Q: What does r²SCAN+rVV10 with HSE06 band edges give for SnSe (010) [Cmcm] contacted by ScRh$_3$ (100) (remark: this method failed a lab check: a barrier's change between two metals on one substrate)?
A: The Schottky barrier Φ$_n$ is -0.110 eV and the Schottky barrier Φ$_p$ is 0.600 eV.

Task: estimate the r²SCAN+rVV10 with HSE06 band edges result for BeO (10$\bar{1}$0) contacted by Co$_2$MnGa (100) (remark: this method failed a lab check: a barrier's change between two metals on one substrate).
Answer: Schottky barrier Φ$_n$ 4.91 eV and Schottky barrier Φ$_p$ 4.68 eV

Q: What does r²SCAN+rVV10 with HSE06 band edges give for Na$_3$P (0001) contacted by NiSi (001) (remark: this method failed a lab check: a barrier's change between two metals on one substrate)?
A: The Schottky barrier Φ$_n$ is -0.163 eV and the Schottky barrier Φ$_p$ is 1.32 eV.

Task: estimate the r²SCAN+rVV10 with HSE06 band edges result for GaSe (0001) [P6$_3$/mmc] contacted by TaB$_2$ (0001), coincidence cell 2 (remark: this method failed a lab check: a barrier's change between two metals on one substrate).
Answer: Schottky barrier Φ$_n$ 1.33 eV and Schottky barrier Φ$_p$ 0.465 eV

Task: estimate the r²SCAN with hybrid band edges result for a-Al$_{0.8}$Zr$_{0.2}$O$_{1.37}$N$_{0.15}$/4H-SiC (remark: a learned potential made the glass; this method failed a lab check: barrier for electrons).
Answer: CBO (barrier for electrons) 0.956 eV

Q: What does r²SCAN with hybrid band edges give for a-B$_2$Si$_2$O$_7$/GaN (remark: a learned potential made the glass; this method failed a lab check: barrier for electrons)?
A: The CBO (barrier for electrons) is 4.14 eV.

Q: What does r²SCAN+rVV10 with HSE06 band edges give for TiO$_2$ (112) [I4$_1$/amd] contacted by MoP (0001) (remark: this method failed a lab check: a barrier's change between two metals on one substrate)?
A: The Schottky barrier Φ$_n$ is 0.277 eV and the Schottky barrier Φ$_p$ is 3.31 eV.

Q: What does r²SCAN+rVV10 with HSE06 band edges give for the Bi (0001)/ML MoS$_2$ junction (remark: this method failed a lab check: a barrier's change between two contacts, against spectra)?
A: The Schottky barrier Φ$_n$ is 0.211 eV and the Schottky barrier Φ$_p$ is 1.87 eV.

Task: estimate the r²SCAN+rVV10 with HSE06 band edges result for Cu$_2$MgSiS$_4$ (010) contacted by tetragonal MoO$_2$ (100) (remark: this method failed a lab check: a barrier's change between two metals on one substrate).
Answer: Schottky barrier Φ$_n$ 2.24 eV and Schottky barrier Φ$_p$ 0.863 eV

Task: estimate the r²SCAN+rVV10 with HSE06 band edges result for Pt (111) on a La$_2$O$_3$ (0001) substrate.
Answer: Schottky barrier Φ$_n$ 3.32 eV

Task: estimate the r²SCAN+rVV10 with HSE06 band edges result for P42/mnm IrO2(110) on Fm-3m CaTe(100) (remark: this method failed a lab check: a barrier's change between two metals on one substrate).
Answer: Schottky barrier Φ$_n$ 1.65 eV and Schottky barrier Φ$_p$ 0.371 eV

Task: estimate the r²SCAN+rVV10 with HSE06 band edges result for RuSb$_2$ (110) contacted by ZrB$_{12}$ (110) (remark: this method failed a lab check: a barrier's change between two metals on one substrate).
Answer: Schottky barrier Φ$_n$ -0.0253 eV and Schottky barrier Φ$_p$ 0.547 eV

Task: estimate the r²SCAN+rVV10 with HSE06 band edges result for SiO$_2$ (001) [I$\bar{4}$2d] contacted by TiAl$_3$ (001) (remark: this method failed a lab check: a barrier's change between two metals on one substrate).
Answer: Schottky barrier Φ$_n$ 2.95 eV and Schottky barrier Φ$_p$ 4.87 eV

Q: What does r²SCAN+rVV10 with HSE06 band edges give for Mo(110) on Sr-ended SrHfO3(101) (orthorhombic perovskite structure)?
A: The Schottky barrier Φ$_n$ is 1.85 eV.

Q: What does r²SCAN+rVV10 with HSE06 band edges give for SnS (100) contacted by Ta$_5$B$_6$ (111) (remark: this method failed a lab check: a barrier's change between two metals on one substrate)?
A: The Schottky barrier Φ$_n$ is 0.378 eV and the Schottky barrier Φ$_p$ is 0.851 eV.

Q: What does r²SCAN+rVV10 with HSE06 band edges give for monoclinic HfO$_2$ (11$\bar{1}$) contacted by Pt$_2$Ge (10$\bar{1}$1) (remark: this method failed a lab check: a barrier's change between two metals on one substrate)?
A: The Schottky barrier Φ$_n$ is 2.45 eV and the Schottky barrier Φ$_p$ is 3.22 eV.

Q: What does r²SCAN+rVV10 with HSE06 band edges give for Li$_3$Sb (100) contacted by Zr (0001), coincidence cell 3 (remark: this method failed a lab check: a barrier's change between two metals on one substrate)?
A: The Schottky barrier Φ$_n$ is 0.0181 eV and the Schottky barrier Φ$_p$ is 1.01 eV.

Q: What does r²SCAN+rVV10 with HSE06 band edges give for Ag (001) on a β-gallia-type Al$_2$O$_3$ (100) substrate?
A: The Schottky barrier Φ$_n$ is 2.37 eV.
Experimentally, Ag on Al2O3 has a Schottky barrier for electrons of 2.71 eV (film, 77 K, thermally grown AlOx, 2.5 nm, Fowler-Nordheim tunnelling onset).

Q: What does r²SCAN with HSE06 band edges give for Ru$_2$Si/GaP (100) (remark: this method failed a lab check: a barrier's change between two contacts on one III–V crystal; this method failed a lab check: a barrier's change between two nitrides or other such compounds on Si or Ge)?
A: The Schottky barrier Φ$_n$ is 1.30 eV and the Schottky barrier Φ$_p$ is 0.937 eV.

Q: What does r²SCAN+rVV10 with HSE06 band edges give for WS$_2$ (0001) contacted by δ-NbN (100) (remark: this method failed a lab check: a barrier's change between two metals on one substrate)?
A: The Schottky barrier Φ$_n$ is 0.339 eV and the Schottky barrier Φ$_p$ is 1.16 eV.

Q: What does r²SCAN+rVV10 with HSE06 band edges give for Pr$_2$O$_2$S (0001) contacted by Re (0001) (remark: this method failed a lab check: a barrier's change between two metals on one substrate; 4f levels left out)?
A: The Schottky barrier Φ$_n$ is 1.40 eV and the Schottky barrier Φ$_p$ is 2.47 eV.

Q: What does r²SCAN+rVV10 with HSE06 band edges give for RbAgO (101) contacted by RuO$_2$ (100) (remark: this method failed a lab check: a barrier's change between two metals on one substrate)?
A: The Schottky barrier Φ$_n$ is 2.04 eV and the Schottky barrier Φ$_p$ is 0.845 eV.

Q: What does r²SCAN+rVV10 with HSE06 band edges give for HfO$_2$ (011) [Pbca] contacted by WC (11$\bar{2}$0) (remark: this method failed a lab check: a barrier's change between two metals on one substrate)?
A: The Schottky barrier Φ$_n$ is 1.84 eV and the Schottky barrier Φ$_p$ is 4.17 eV.

Task: estimate the r²SCAN+rVV10 with HSE06 band edges result for the 1T-TaS$_2$/ML WSi$_2$N$_4$ junction (remark: this method failed a lab check: a barrier's change between two contacts, against spectra).
Answer: Schottky barrier Φ$_n$ 2.17 eV and Schottky barrier Φ$_p$ 0.526 eV